First-principles data

We ran PBE0-D3(BJ)//ωB97X-D3(BJ) on the gas-phase dissociation GaMe(OMe) → GaMe + OCH3 (remark: not checked against measurements) and found that its bond dissociation energy (BDE) at 0 K is 2.23 eV.
We ran PBE0-D3(BJ)//ωB97X-D3(BJ) on the gas-phase dissociation SnMe3(OCH2CF3) → SnMe2(OCH2CF3) + CH3 (remark: not checked against measurements) and found that its bond dissociation energy (BDE) at 0 K is 2.86 eV.
When the gas-phase dissociation RuH2Cl2 → RuHCl2 + H is calculated with r²SCAN-D4//ωB97X-D3(BJ) (remark: not checked against measurements), the bond dissociation energy (BDE) at 0 K is 2.54 eV.
We ran B2GP-PLYP-D3(BJ)//ωB97X-D3(BJ) on the gas-phase bond fission of RhOCl yielding RhCl + O (remark: not checked against measurements) and found that its bond dissociation energy (BDE) at 0 K is 4.05 eV.
When the gas-phase bond fission of ReO$_{2}$Cl$_{2}$ yielding ReO$_{2}$Cl + Cl is calculated with CCSD(T)//ωB97X-D3(BJ) (remark: not checked against measurements; some of this molecule's thresholds have a large triples correction), the bond dissociation energy (BDE) at 0 K is 3.08 eV.
When bond scission in a free Ru(C$_{2}$H$_{4}$)(CO)$_{4}$ molecule to form Ru(C$_{2}$H$_{4}$)(CO)$_{3}$ and CO is calculated with ωB97M-V//ωB97X-D3(BJ) (remark: not checked against measurements), the bond dissociation energy (BDE) at 0 K is 1.42 eV.
We ran B2GP-PLYP-D3(BJ)//ωB97X-D3(BJ) on bond scission in a free W(CO)$_{3}$(PH$_{3}$) molecule to form W(CO)$_{3}$ and PH$_{3}$ (remark: not checked against measurements) and found that its bond dissociation energy (BDE) at 0 K is 1.72 eV.
When F atom loss from gaseous RuF2(CO) to form RuF(CO) is calculated with r²SCAN-D4//ωB97X-D3(BJ) (remark: not checked against measurements), the bond dissociation energy (BDE) at 0 K is 4.46 eV.
We ran r²SCAN-D4//ωB97X-D3(BJ) on the gas-phase dissociation PtBr3 → PtBr2 + Br (remark: not checked against measurements) and found that its bond dissociation energy (BDE) at 0 K is 1.70 eV.
We ran CCSD(T)//ωB97X-D3(BJ) on the gas-phase dissociation 4-FC6H4NH2 → C6H5FN (SMILES [NH]c1ccc(F)cc1) + H (parent molecule: 4-fluoroaniline) (remark: not checked against measurements) and found that its bond dissociation energy (BDE) at 0 K is 3.84 eV.
When the gas-phase bond fission of HOCH$_{2}$CH$_{2}$OH yielding HOCH$_{2}$CH$_{2}$O + H (parent molecule: ethylene glycol) is calculated with r²SCAN-D4//ωB97X-D3(BJ) (remark: not checked against measurements), the bond dissociation energy (BDE) at 0 K is 4.17 eV.
We ran B2GP-PLYP-D3(BJ)//ωB97X-D3(BJ) on the gas-phase dissociation TiCl2(NMe2)2 → TiCl2(NMe2) + NMe2 (remark: not checked against measurements) and found that its bond dissociation energy (BDE) at 0 K is 3.43 eV.
We ran r²SCAN-D4//ωB97X-D3(BJ) on the gas-phase dissociation SbMe2(NHMe) → SbMe(NHMe) + CH3 (remark: not checked against measurements) and found that its bond dissociation energy (BDE) at 0 K is 2.20 eV.
When the gas-phase dissociation SeMe → Se + CH3 is calculated with B2GP-PLYP-D3(BJ)//ωB97X-D3(BJ) (remark: not checked against measurements), the bond dissociation energy (BDE) at 0 K is 2.60 eV.
When the gas-phase dissociation Mo(NtBu)Me → MoMe + NtBu is calculated with B2GP-PLYP-D3(BJ)//ωB97X-D3(BJ) (remark: not checked against measurements), the bond dissociation energy (BDE) at 0 K is 4.45 eV.
When bond scission in a free TaCl$_{4}$(NSi$_{2}$H$_{6}$) molecule to form TaCl$_{4}$ and NSi$_{2}$H$_{6}$ is calculated with r²SCAN-D4//ωB97X-D3(BJ) (remark: not checked against measurements), the bond dissociation energy (BDE) at 0 K is 3.77 eV.
When the gas-phase dissociation GeMe3(NEt2) → GeMe3 + NEt2 is calculated with B2GP-PLYP-D3(BJ)//ωB97X-D3(BJ) (remark: not checked against measurements), the bond dissociation energy (BDE) at 0 K is 3.25 eV.
When the gas-phase dissociation CHClI2 → CClI2 + H is calculated with r²SCAN-D4//ωB97X-D3(BJ) (remark: not checked against measurements), the bond dissociation energy (BDE) at 0 K is 3.64 eV.
When the gas-phase dissociation Si(OMe)3(O2CH) → Si(OMe)2(O2CH) + OCH3 is calculated with B2GP-PLYP-D3(BJ)//ωB97X-D3(BJ) (remark: not checked against measurements), the bond dissociation energy (BDE) at 0 K is 5.06 eV.
We ran ωB97M-V//ωB97X-D3(BJ) on the gas-phase dissociation NbCl5(OH2) → NbCl4(OH2) + Cl (remark: not checked against measurements) and found that its bond dissociation energy (BDE) at 0 K is 2.71 eV.
When the gas-phase dissociation SF5Cl → SF4Cl + F is calculated with r²SCAN-D4//ωB97X-D3(BJ) (remark: not checked against measurements), the bond dissociation energy (BDE) at 0 K is 3.74 eV.
When the gas-phase dissociation SeH(SiMe3) → SeH + SiMe3 is calculated with CCSD(T)//ωB97X-D3(BJ) (remark: not checked against measurements), the bond dissociation energy (BDE) at 0 K is 3.52 eV.
When the gas-phase dissociation GaMe2(OH2) → GaMe2 + H2O is calculated with ωB97M-V//ωB97X-D3(BJ) (remark: not checked against measurements), the bond dissociation energy (BDE) at 0 K is 0.29 eV.
We ran PBE0-D3(BJ)//ωB97X-D3(BJ) on the gas-phase dissociation Ta(NMe2)3 → Ta(NMe2)2 + NMe2 (remark: not checked against measurements) and found that its bond dissociation energy (BDE) at 0 K is 3.65 eV.